First-principles data

crystal, system, theory, shortest Ge-Ge bond distance [angstrom], upper end of the Ge–Ge bond-length range [angstrom], Ge–N bond length to the adsorbate [angstrom]
"bare Ge(100), with buckled dimers (p(2×2))", "surface Ge atom (bonded to 3 Ge, and to N of the adsorbate; 0.4 Å below the adsorbate-free surface's top heavy atom) beside intact adsorbed SiMe3(NHSiMe3), coverage 0.78 per nm²", r2SCAN+rVV10, 2.51, 2.59, 2.22